[r²SCAN] BiNbNiSe3 [P21/m]: volume-specific absorption cross-section σ_abs/V of a small sphere in H₂O (400–700 nm) = 16 μm²/μm³, volume-specific absorption cross-section σ_abs/V of a small sphere in H₂O (700–1350 nm) = 6.9 μm²/μm³
[r²SCAN] Ca2Pd2Al [Fdd2]: volume-specific absorption cross-section σ_abs/V of a small sphere in H₂O (400–700 nm) = 34 μm²/μm³, volume-specific absorption cross-section σ_abs/V of a small sphere in H₂O (700–1350 nm) = 4.6 μm²/μm³
[r²SCAN] YNi4P3 [P4/mmm]: volume-specific absorption cross-section σ_abs/V of a small sphere in H₂O (400–700 nm) = 17 μm²/μm³, volume-specific absorption cross-section σ_abs/V of a small sphere in H₂O (700–1350 nm) = 8.8 μm²/μm³
[r²SCAN] Ca3Pd3Zn [Cmcm]: volume-specific absorption cross-section σ_abs/V of a small sphere in H₂O (400–700 nm) = 33 μm²/μm³, volume-specific absorption cross-section σ_abs/V of a small sphere in H₂O (700–1350 nm) = 5.7 μm²/μm³
[r²SCAN] Ba3Rh4In2 [C2/m]: volume-specific absorption cross-section σ_abs/V of a small sphere in H₂O (400–700 nm) = 17 μm²/μm³, volume-specific absorption cross-section σ_abs/V of a small sphere in H₂O (700–1350 nm) = 5.5 μm²/μm³
[r²SCAN] ZnGa8Al2 [C2/m]: volume-specific absorption cross-section σ_abs/V of a small sphere in H₂O (400–700 nm) = 3.5 μm²/μm³, volume-specific absorption cross-section σ_abs/V of a small sphere in H₂O (700–1350 nm) = 0.94 μm²/μm³
[r²SCAN] NbPd6Au5 [Cmmm]: volume-specific absorption cross-section σ_abs/V of a small sphere in H₂O (400–700 nm) = 12 μm²/μm³, volume-specific absorption cross-section σ_abs/V of a small sphere in H₂O (700–1350 nm) = 3.3 μm²/μm³
[r²SCAN] Ti2PtCu [P4/mmm]: volume-specific absorption cross-section σ_abs/V of a small sphere in H₂O (400–700 nm) = 18 μm²/μm³, volume-specific absorption cross-section σ_abs/V of a small sphere in H₂O (700–1350 nm) = 5.0 μm²/μm³
[r²SCAN] Ti3V2Zn [P4/mmm]: volume-specific absorption cross-section σ_abs/V of a small sphere in H₂O (400–700 nm) = 12 μm²/μm³, volume-specific absorption cross-section σ_abs/V of a small sphere in H₂O (700–1350 nm) = 4.7 μm²/μm³
[r2SCAN+rVV10] Sr5YS6 [C2/m]: volume-specific absorption cross-section σ_abs/V of a small sphere in H₂O (400–700 nm) = 0.91 μm²/μm³, volume-specific absorption cross-section σ_abs/V of a small sphere in H₂O (700–1350 nm) = 20 μm²/μm³
[r²SCAN] BaMgZn2Ga2 [P-3m1]: volume-specific absorption cross-section σ_abs/V of a small sphere in H₂O (400–700 nm) = 11 μm²/μm³, volume-specific absorption cross-section σ_abs/V of a small sphere in H₂O (700–1350 nm) = 5.8 μm²/μm³
[r²SCAN] BaSr2Ag9 [R-3m]: volume-specific absorption cross-section σ_abs/V of a small sphere in H₂O (400–700 nm) = 49 μm²/μm³, volume-specific absorption cross-section σ_abs/V of a small sphere in H₂O (700–1350 nm) = 3.5 μm²/μm³
[r²SCAN] AgNi2S3 [P-3m1]: volume-specific absorption cross-section σ_abs/V of a small sphere in H₂O (400–700 nm) = 16 μm²/μm³, volume-specific absorption cross-section σ_abs/V of a small sphere in H₂O (700–1350 nm) = 4.0 μm²/μm³
[r²SCAN] BaCu2Al [P63/mmc]: volume-specific absorption cross-section σ_abs/V of a small sphere in H₂O (400–700 nm) = 35 μm²/μm³, volume-specific absorption cross-section σ_abs/V of a small sphere in H₂O (700–1350 nm) = 5.6 μm²/μm³
[r2SCAN+rVV10] Sn3S [Pmm2]: volume-specific absorption cross-section σ_abs/V of a small sphere in H₂O (400–700 nm) = 15 μm²/μm³, volume-specific absorption cross-section σ_abs/V of a small sphere in H₂O (700–1350 nm) = 5.8 μm²/μm³
[r²SCAN] Mg4Rh [Pbam]: volume-specific absorption cross-section σ_abs/V of a small sphere in H₂O (400–700 nm) = 20 μm²/μm³, volume-specific absorption cross-section σ_abs/V of a small sphere in H₂O (700–1350 nm) = 5.0 μm²/μm³
[r2SCAN+rVV10] Y8CP3Te4 [R-3m]: volume-specific absorption cross-section σ_abs/V of a small sphere in H₂O (400–700 nm) = 11 μm²/μm³, volume-specific absorption cross-section σ_abs/V of a small sphere in H₂O (700–1350 nm) = 10 μm²/μm³
[r²SCAN] TmFe2Si2 [I4/mmm]: volume-specific absorption cross-section σ_abs/V of a small sphere in H₂O (400–700 nm) = 17 μm²/μm³, volume-specific absorption cross-section σ_abs/V of a small sphere in H₂O (700–1350 nm) = 6.5 μm²/μm³
[r²SCAN] TiPt3Cu2 [Cmmm]: volume-specific absorption cross-section σ_abs/V of a small sphere in H₂O (400–700 nm) = 9.1 μm²/μm³, volume-specific absorption cross-section σ_abs/V of a small sphere in H₂O (700–1350 nm) = 3.5 μm²/μm³
[r²SCAN] Zr2MoGa [P4/mmm]: volume-specific absorption cross-section σ_abs/V of a small sphere in H₂O (400–700 nm) = 9.2 μm²/μm³, volume-specific absorption cross-section σ_abs/V of a small sphere in H₂O (700–1350 nm) = 4.7 μm²/μm³
[r²SCAN] FeCo2InC [P4/mmm]: volume-specific absorption cross-section σ_abs/V of a small sphere in H₂O (400–700 nm) = 17 μm²/μm³, volume-specific absorption cross-section σ_abs/V of a small sphere in H₂O (700–1350 nm) = 5.4 μm²/μm³
[r2SCAN+rVV10] Ba6Ge2ON [Fm-3m]: volume-specific absorption cross-section σ_abs/V of a small sphere in H₂O (400–700 nm) = 14 μm²/μm³, volume-specific absorption cross-section σ_abs/V of a small sphere in H₂O (700–1350 nm) = 5.2 μm²/μm³
[r²SCAN] ScRuP [P-62m]: volume-specific absorption cross-section σ_abs/V of a small sphere in H₂O (400–700 nm) = 11 μm²/μm³, volume-specific absorption cross-section σ_abs/V of a small sphere in H₂O (700–1350 nm) = 5.7 μm²/μm³
[r²SCAN] ScRh8 [I4/mmm]: volume-specific absorption cross-section σ_abs/V of a small sphere in H₂O (400–700 nm) = 9.7 μm²/μm³, volume-specific absorption cross-section σ_abs/V of a small sphere in H₂O (700–1350 nm) = 2.0 μm²/μm³
[r²SCAN] Sr2Pt4AuGe3 [P-4m2]: volume-specific absorption cross-section σ_abs/V of a small sphere in H₂O (400–700 nm) = 24 μm²/μm³, volume-specific absorption cross-section σ_abs/V of a small sphere in H₂O (700–1350 nm) = 6.3 μm²/μm³
[r2SCAN+rVV10] HgSe [Pm-3n]: volume-specific absorption cross-section σ_abs/V of a small sphere in H₂O (400–700 nm) = 11 μm²/μm³, volume-specific absorption cross-section σ_abs/V of a small sphere in H₂O (700–1350 nm) = 4.1 μm²/μm³
[r²SCAN] Zr2NiPd [Amm2]: volume-specific absorption cross-section σ_abs/V of a small sphere in H₂O (400–700 nm) = 14 μm²/μm³, volume-specific absorption cross-section σ_abs/V of a small sphere in H₂O (700–1350 nm) = 5.1 μm²/μm³
[r2SCAN+rVV10] La3Bi2S [P-3m1]: volume-specific absorption cross-section σ_abs/V of a small sphere in H₂O (400–700 nm) = 12 μm²/μm³, volume-specific absorption cross-section σ_abs/V of a small sphere in H₂O (700–1350 nm) = 6.5 μm²/μm³
[r²SCAN] Sc4Mg3Cu [P4/mmm]: volume-specific absorption cross-section σ_abs/V of a small sphere in H₂O (400–700 nm) = 27 μm²/μm³, volume-specific absorption cross-section σ_abs/V of a small sphere in H₂O (700–1350 nm) = 6.3 μm²/μm³
[r²SCAN] CaPdZnGe2 [I-4m2]: volume-specific absorption cross-section σ_abs/V of a small sphere in H₂O (400–700 nm) = 14 μm²/μm³, volume-specific absorption cross-section σ_abs/V of a small sphere in H₂O (700–1350 nm) = 10 μm²/μm³
[r²SCAN] Mg3Pd2Ga4 [C2/m]: volume-specific absorption cross-section σ_abs/V of a small sphere in H₂O (400–700 nm) = 12 μm²/μm³, volume-specific absorption cross-section σ_abs/V of a small sphere in H₂O (700–1350 nm) = 4.0 μm²/μm³
[r²SCAN] Pd8InGe2 [Immm]: volume-specific absorption cross-section σ_abs/V of a small sphere in H₂O (400–700 nm) = 19 μm²/μm³, volume-specific absorption cross-section σ_abs/V of a small sphere in H₂O (700–1350 nm) = 4.4 μm²/μm³